With r²SCAN, we obtain for hexagonal Ti4La2Ba2H3O9 (space group P6_3/mmc) a formation enthalpy of -2.71 eV/atom.
With r²SCAN, we obtain for monoclinic AlCaO2 (space group P2_1/c) a formation enthalpy of -2.93 eV/atom.